Simulation summary

tantalum ditelluride, freestanding sheet, biaxially strained in plane by +4.5%
functional: DFT-LDA
average distance from each atom to its closest neighbor: 2.793 angstrom
thickness excluding van der Waals radii: 3.514 angstrom
minimum first-shell distance around Ta: 2.793 angstrom
longest Ta bond length in the first coordination shell: 2.793 angstrom